First-principles data

At the LDA level, Li2PtPdZn4 (R-3m) shows a lattice constant a of 4.204 Å, a c of 20.56 Å, a calculated density of 9.132 g/cm³, a ⟨dNN⟩ of 2.563 Å, a d_min(Pd–first shell) of 2.566 Å and a maximum first-shell bond length around palladium of 2.571 Å.
According to PBE, Y3Sc3InN7 (R3m) has a lattice constant a of 3.347 Å, a c of 56.73 Å, a calculated density of 5.562 g/cm³ and a ⟨dNN⟩ of 2.342 Å.
According to PBEsol, AlGaP2 (P-4m2) (-2% (001) biaxial strain) has a lattice constant a of 3.782 Å, a c of 16.65 Å, a calculated density of 3.318 g/cm³, a ⟨dNN⟩ of 2.344 Å, a d_min(P–first shell) of 2.339 Å and a maximum first-shell bond length around phosphorus of 2.352 Å.
At the LDA level, HfGeO4 (Cmmm) (+2% biaxial strain in the (001) plane) shows a lattice constant a of 6.583 Å, a b-axis lattice constant of 6.707 Å, a c of 2.987 Å, a calculated density of 7.935 g/cm³, a ⟨dNN⟩ of 1.942 Å and a d_min(O–first shell) of 1.915 Å.